DFT-r2SCAN run on CdZn4Te5 (P21) finished: crystal density = 5.64 g cm⁻³, signed distance to the hull of all other phases (positive above) = 8 meV per atom, E_coh = 2.39 eV/atom